{"formula": "O6 Pb2 Sn1 Zr1", "sg": "P4mm", "case": "at 7.5 GPa", "xc": "revTPSS", "computed smallest valence-to-conduction band gap at the same k-point [eV]": 2.749}
{"formula": "In2GaAlN4", "sg": "Pm", "xc": "PBE+D3", "computed smallest valence-to-conduction band gap at the same k-point [eV]": 0.840}
{"formula": "rutile nickel fluoride", "xc": "r2SCAN", "computed smallest valence-to-conduction band gap at the same k-point [eV]": 3.046, "experimental value": "band gap 9.0 eV"}
{"formula": "Cl3 K2 Na1", "sg": "P-3m1", "case": "(0001) plane strained biaxially by +2.4%", "xc": "HSE06@PBE", "computed smallest valence-to-conduction band gap at the same k-point [eV]": 6.099}
{"formula": "mercury(I) tellurite", "sg": "Pma2", "xc": "rVV10", "computed smallest valence-to-conduction band gap at the same k-point [eV]": 2.187}
{"formula": "anhydrite (calcium sulfate)", "case": "(001) plane strained biaxially by -1.6%", "xc": "AM05", "computed smallest valence-to-conduction band gap at the same k-point [eV]": 6.884}
{"formula": "rock salt sodium fluoride", "case": "(111) plane strained biaxially by +1.5%", "xc": "PBE", "computed smallest valence-to-conduction band gap at the same k-point [eV]": 5.994, "experimental value": "unstrained NaF (NaCl structure, Fm-3m): band gap 11.6 eV"}
{"formula": "H2 K1 O3 P1 S1", "sg": "Cm", "xc": "LDA", "computed smallest valence-to-conduction band gap at the same k-point [eV]": 4.760}